compound; symmetry; functional; energy of formation [eV/atom]
PbMg3SSe3; Pmm2; LDA; -0.95